First-principles data

## Cd2BiTaO6 (R-3), ε_biax = -1% in the (0001) plane
PBE results
atomic volume: 14.1 Å^3/atom

## In2Ga4P5As (Cm)
PBE+D3(BJ) results
reciprocal of the direction-averaged inverse hole effective mass: 0.213 m_e

## Pb5Zr3Ti2O15 (Cm)
PET-OMAD-S (machine-learned potential) results
atomic volume: 13.6 Å^3/atom

## In4Ga3AlN8 (P-4), ε_biax = +1% in the (001) plane
MACE-MPA-0 (machine-learned potential) results
E(ε) − E(0): 1.230 meV per atom
average in-plane normal stress (+ tensile, − compressive): 1.441 GPa

## Mg3Zn2O5 (I4/mmm)
LDA results
atomic volume: 9.2 Å^3/atom

## AsVSe4 (P-6m2), on the lattice of SbVSe4
LDA results
net spin moment: 0.15 μB/atom

## rock-salt TiN (Fm-3m)
PBE results
DOS within ~0.2 eV of EF: 0.426 states/eV per atom
average Fermi velocity: 7.000 10⁵ m/s

## ZrSSe, sheet, +0.5% biaxial strain in its plane
r²SCAN results
remark: doubtful
conduction band minimum below the vacuum level: 5.19 eV

## Ni3ZnB (Pm-3m)
SevenNet-0 (machine-learned potential) results
atomic volume: 11.2 Å^3/atom

## hafnium nitride iodide (HfNI), freestanding sheet, ε_biax = -2% in plane
HSEsol results
computed direct gap Eg,dir: 2.935 eV

## aluminium antimonide (AlSb) (F-43m), biaxially strained by +3% in the (001) plane, cell otherwise fixed
PBE+D3 results
computed direct gap Eg,dir: 0.900 eV
experiment: unstrained AlSb (zincblende, F-43m): smallest direct gap 2.3 eV (0 K, at zone centre)

## CaCl2-type calcium dibromide (Pnnm)
PBE+SOC results
electron effective mass: 0.81 m_e